Computed values

With revPBE, we obtain for Ti3Mo3SiGe2 (space group P-62m) a formation energy of -0.5 eV per atom.